Calculated properties

Fe7Co [Fmmm], Au substituting for Co, 1 in 4; r2SCAN (remark: doubtful: it relaxed to a cell whose proportions differ from the given one's by over 8%); average DOS within approximately ±0.4 eV of the Fermi level: 0.609 states/eV per atom; electron spin polarization in an energy window around EF: -54.40 %; total spin moment ms of the cell: 83.34 μ_B; largest local magnetic moment (spin contribution): 2.958 μ_B
triclinic In2Al4N3P3 [P1], Zn substitutional on In (ZnIn) (site 1 of 2), substitution level 1/4; r²SCAN+SOC; average DOS within approximately ±0.4 eV of the Fermi level: 0.109 states/eV per atom
trigonal CaLa2Te3 [P-3m1], neutral La self-interstitial (La(i)), 24-atom host supercell; HISS; average DOS within approximately ±0.4 eV of the Fermi level: 0.434 states/eV per atom
La6SnP2Se3 [P-1]; r2SCAN; average DOS within approximately ±0.4 eV of the Fermi level: 0.358 states/eV per atom
hexagonal CuIn [P63/mmc], Cd substitutional on In (CdIn), substitution level 1/12; PBEsol (remark: doubtful); average DOS within approximately ±0.4 eV of the Fermi level: 0.362 states/eV per atom
hexagonal Hf5Si3 [P63/mcm], Sc substitutional on Hf (ScHf) (15-fold site), Sc doping level: 5%; r²SCAN-L; average DOS within approximately ±0.4 eV of the Fermi level: 0.478 states/eV per atom
orthorhombic Hf5Ga [Cmmm], Pb substitutional on Ga (PbGa), substitution level 1/6; optB88-vdW; average DOS within approximately ±0.4 eV of the Fermi level: 1.040 states/eV per atom
Ca2Pd3Ag [R-3m], neutral Ag vacancy, 24-atom cell; LAK; average DOS within approximately ±0.4 eV of the Fermi level: 0.413 states/eV per atom
Zr6MnSn2 [P-62m]; OFR2; average DOS within approximately ±0.4 eV of the Fermi level: 1.028 states/eV per atom
YIn7 [Fm-3m], Cd substituting for In (next to 10 In and 2 Y), 1 in 28; PBEsol; average DOS within approximately ±0.4 eV of the Fermi level: 0.472 states/eV per atom
Nb8N [P42/mnm], S substituting for N, 1 in 4; r²SCAN+SOC; average DOS within approximately ±0.4 eV of the Fermi level: 0.818 states/eV per atom
hexagonal Ba2Zn2SiSn [P-6m2]; PBEsol; average DOS within approximately ±0.4 eV of the Fermi level: 0.416 states/eV per atom
tetragonal Au5Cu4Al [P4/mmm]; r²SCAN+SOC; average DOS within approximately ±0.4 eV of the Fermi level: 0.278 states/eV per atom
tetragonal YPdGa2Al4 [P4/mmm], neutral antisite Al on the Y sublattice (AlY), 32-atom host supercell; TM; average DOS within approximately ±0.4 eV of the Fermi level: 0.273 states/eV per atom
rhombohedral TiMoC [R3m], neutral vacant Ti site (VTi) (site 1 of 2), 24-atom host supercell; HSE06; average DOS within approximately ±0.4 eV of the Fermi level: 0.507 states/eV per atom
orthorhombic Y2Pt4NiGa3 [C222], Cd substitutional on Ga (CdGa) (8-fold site), substitution level 1/9; r²SCAN+SOC; average DOS within approximately ±0.4 eV of the Fermi level: 0.499 states/eV per atom
trigonal NiAgAl3 [P3m1], neutral antisite Ag on the Ni sublattice (AgNi), 45-atom host supercell; LDA; average DOS within approximately ±0.4 eV of the Fermi level: 0.230 states/eV per atom
fct CoPt, Sc substitutional on Co (ScCo), substitution level 1/16; r2SCAN; average DOS within approximately ±0.4 eV of the Fermi level: 0.775 states/eV per atom; electron spin polarization in an energy window around EF: -62.30 %; total spin moment ms of the cell: 35.65 μ_B; largest local magnetic moment (spin contribution): 2.182 μ_B
PdMoP2 [P63/mmc]; r²SCAN+rVV10; average DOS within approximately ±0.4 eV of the Fermi level: 0.311 states/eV per atom
monoclinic ScZr2Au6 [C2/m], neutral antisite Sc on the Au sublattice (ScAu) (next to 5 Au, 3 Sc and 2 Zr), 27-atom host supercell; HSE06; average DOS within approximately ±0.4 eV of the Fermi level: 0.406 states/eV per atom
tetragonal Ta4IrCo [P4/mcc]; r²SCAN+rVV10; average DOS within approximately ±0.4 eV of the Fermi level: 0.809 states/eV per atom
Mg3Au2In3Ge [Cm]; LDA; average DOS within approximately ±0.4 eV of the Fermi level: 0.340 states/eV per atom
rhombohedral TaIr3 [R-3m]; r²SCAN+SOC; average DOS within approximately ±0.4 eV of the Fermi level: 0.380 states/eV per atom
tetragonal CoNi3Al4 [P4/mmm]; mBEEF; average DOS within approximately ±0.4 eV of the Fermi level: 0.368 states/eV per atom; electron spin polarization in an energy window around EF: -2.03 %; largest local magnetic moment (spin contribution): 1.051 μ_B
trigonal Au3Cu5Sn8 [P-3m1], neutral vacant Sn site (VSn) (site 4 of 4), 48-atom host supercell; PBEsol; average DOS within approximately ±0.4 eV of the Fermi level: 0.349 states/eV per atom
D022 NbAl3 [I4/mmm], Ta substitutional on Al (TaAl) (site 2 of 2), substitution level 1/27; LDA; average DOS within approximately ±0.4 eV of the Fermi level: 0.295 states/eV per atom
Ca5Pt2 [P-1]; HSEsol; average DOS within approximately ±0.4 eV of the Fermi level: 0.441 states/eV per atom
triclinic Mo2V2S5Se3 [P1], In substitutional on Mo (In(Mo)) (next to 3 S and 3 Se), substitution level 1/4; r²SCAN+D3(BJ) (remark: doubtful: the cells may be in different spin or electronic states, so their differences needn't come from the stated change); average DOS within approximately ±0.4 eV of the Fermi level: 0.474 states/eV per atom
V2W6CN7 [P3m1], S substituting for N (site 3 of 7), 14.3% S; optB86b-vdW; average DOS within approximately ±0.4 eV of the Fermi level: 0.449 states/eV per atom
IrCoNiAl3 [Amm2], neutral Co vacancy, 24-atom cell; r²SCAN+rVV10; average DOS within approximately ±0.4 eV of the Fermi level: 0.304 states/eV per atom; electron spin polarization in an energy window around EF: 17.82 %; total spin moment ms of the cell: 2.579 μ_B; largest local magnetic moment (spin contribution): 1.002 μ_B
rhombohedral PdAu2Zn2 [R-3m], neutral antisite Au on the Zn sublattice (AuZn), 35-atom host supercell; r²SCAN+SOC; average DOS within approximately ±0.4 eV of the Fermi level: 0.234 states/eV per atom
WPdNi2Ge2 [P4mm]; OFR2; average DOS within approximately ±0.4 eV of the Fermi level: 0.707 states/eV per atom